Simulation summary

- Sr2ZrRuO6 [I4/m], +1.5% [100] uniaxial strain: MACE-MPA-0 (machine-learned potential) strain energy per atom 1.445 meV atom⁻¹, stress along the uniaxial loading direction (positive for tension) 2.307 GPa
- Ga3Al3N2P4 [Cm], (010) in-plane biaxial strain of -0.8%: SevenNet-0+D3(BJ) (machine-learned potential) strain energy per atom 0.938 meV atom⁻¹, average in-plane stress (tensile positive) -1.078 GPa
- rhombohedral BaTiO3, (0001) in-plane biaxial strain of -1.5%: MACE-MPA-0 (machine-learned potential) strain energy per atom 5.823 meV atom⁻¹, average in-plane stress (tensile positive) -4.798 GPa
- Li2NbBiO6 [R3], +1.2% biaxial strain in the (0001) plane: MACE-MPA-0 (machine-learned potential) strain energy per atom 1.736 meV atom⁻¹, average in-plane stress (tensile positive) 1.820 GPa
- Cu2GaInSe4 [I-4], -1.2% biaxial strain in the (001) plane: GGA-PBEsol strain energy per atom 1.499 meV atom⁻¹, average in-plane stress (tensile positive) -0.895 GPa
- GeSi2O6 [C2], (010) in-plane biaxial strain of +1%: GGA-PBE strain energy per atom 0.692 meV atom⁻¹, average in-plane stress (tensile positive) 1.017 GPa
- Zr2Se3S [Cm], +1% (100) biaxial strain, out-of-plane dimension fixed: PET-OMat-S+D3(BJ) (machine-learned potential) strain energy per atom 1.975 meV atom⁻¹, average in-plane stress (tensile positive) 1.300 GPa
- MgSnO2 [Imma], -1.2% [010] uniaxial strain: PET-OMAD-S+D3(BJ) (machine-learned potential) strain energy per atom 1.458 meV atom⁻¹, stress along the uniaxial loading direction (positive for tension) -2.551 GPa
- ScInN2 [R-3m], (10-10) in-plane biaxial strain of +2%: GGA-PBEsol strain energy per atom 11.34 meV atom⁻¹, average in-plane stress (tensile positive) 7.310 GPa
- Al3P2As [Pmm2], shear strain of +3.6% between the [001] and [100] directions: PET-MAD-S 1.6 (machine-learned potential) strain energy per atom 5.187 meV atom⁻¹, τ_shear 2.151 GPa
- W2CuAl5 [P4/mmm], (110) in-plane biaxial strain of -1.6%: EAM (force field) strain energy per atom 5.524 meV atom⁻¹, average in-plane stress (tensile positive) -3.488 GPa
- TaMoS4 [C2/m], +1.5% uniaxial strain along [010]: PBE+D3(BJ) strain energy per atom 2.227 meV atom⁻¹, stress along the uniaxial loading direction (positive for tension) 2.784 GPa
- Ga6AsSb5 [Cm], (001) in-plane biaxial strain of +0.5%: GGA-PBEsol strain energy per atom 0.384 meV atom⁻¹, average in-plane stress (tensile positive) 0.540 GPa
- O3-NaScO2, (0001) in-plane biaxial strain of +3%: GGA-PBEsol strain energy per atom 19.50 meV atom⁻¹, average in-plane stress (tensile positive) 8.815 GPa
- Ba2BiTaO6 [R-3], (0001) in-plane biaxial strain of -3%: PET-MAD-S 1.6 (machine-learned potential) strain energy per atom 19.98 meV atom⁻¹, average in-plane stress (tensile positive) -6.603 GPa
- Ge5Si3 [P3m1], (0001) in-plane biaxial strain of +2%: GFN1-xTB (tight binding) strain energy per atom 8.687 meV atom⁻¹, average in-plane stress (tensile positive) 2.855 GPa
- GeSi3O8 [C2/m], +2.4% (001) biaxial strain, out-of-plane dimension fixed: PET-OMat-S (machine-learned potential) strain energy per atom 19.10 meV atom⁻¹, average in-plane stress (tensile positive) 14.33 GPa
- Ba3SrO4 [Pm-3m], +3% [001] uniaxial strain: GGA-PBE (remark: doubtful) strain energy per atom 4.904 meV atom⁻¹
- Pb3HfZr2O9 [P3m1], (0001) in-plane biaxial strain of +3%: SevenNet-l3i5 (machine-learned potential) strain energy per atom 19.73 meV atom⁻¹, average in-plane stress (tensile positive) 6.852 GPa
- cubic perovskite LaAlO3, (111) in-plane biaxial strain of -1.2%: MACE-MPA-0 (machine-learned potential) strain energy per atom 4.514 meV atom⁻¹, average in-plane stress (tensile positive) -5.532 GPa
- Al4P3As [Amm2], (001) in-plane biaxial strain of +1%: GFN1-xTB (tight binding) strain energy per atom 1.273 meV atom⁻¹, average in-plane stress (tensile positive) 0.933 GPa
- ZrSeTe, ultrathin sheet, biaxial in-plane strain ε = +3%: vdW-DF-cx strain energy per atom 17.03 meV atom⁻¹, mean in-plane 2D stress (positive = tensile) 1.925 N/m
- MgZn5O6 [P3m1], +1.6% (10-10) biaxial strain, out-of-plane dimension fixed: MACE-MPA-0+D3(BJ) (machine-learned potential) strain energy per atom 5.629 meV atom⁻¹, average in-plane stress (tensile positive) 4.478 GPa
- HfZrSn2Se8, sheet, +1.5% biaxial strain in its plane: GGA-PBEsol strain energy per atom 3.459 meV atom⁻¹, mean in-plane 2D stress (positive = tensile) 1.032 N/m
- NaSbF6 [Fm-3m], +1.6% uniaxial strain along [110]: PET-OMAD-S+D3(BJ) (machine-learned potential) strain energy per atom 0.194 meV atom⁻¹, stress along the uniaxial loading direction (positive for tension) 0.221 GPa
- D022 TiAl3, (001) in-plane biaxial strain of +1.5%: EAM (force field) (remark: doubtful: it relaxed to a cell whose proportions differ from the given one's by over 8%) strain energy per atom 3.320 meV atom⁻¹, average in-plane stress (tensile positive) 2.036 GPa
- CsNiCl3 [P63/mmc], +1.2% uniaxial strain along [0001]: MACE-MPA-0+D3(BJ) (machine-learned potential) strain energy per atom 0.599 meV atom⁻¹, stress along the uniaxial loading direction (positive for tension) 0.599 GPa
- PtNi3Ge2Si2 [Pm], (001) in-plane biaxial strain of +4.5%: SevenNet-0 (machine-learned potential) strain energy per atom 21.89 meV atom⁻¹, average in-plane stress (tensile positive) 5.460 GPa
- Sb2S3 [R-3m], (0001) in-plane biaxial strain of +1%: PBE+D3(BJ) strain energy per atom 1.565 meV atom⁻¹, average in-plane stress (tensile positive) 1.060 GPa
- Pb3Sn2TiO9 [Pm], +0.8% biaxial strain in the (001) plane: GGA-PBEsol strain energy per atom 0.899 meV atom⁻¹, average in-plane stress (tensile positive) 1.604 GPa
- In6GaAlN8 [Pm], -1% biaxial strain in the (001) plane: GFN1-xTB (tight binding) strain energy per atom 1.604 meV atom⁻¹, average in-plane stress (tensile positive) -1.457 GPa
- Cs2AgSbBr6 double perovskite [Fm-3m], (001) in-plane biaxial strain of -2%: LDA strain energy per atom 6.541 meV atom⁻¹, average in-plane stress (tensile positive) -1.706 GPa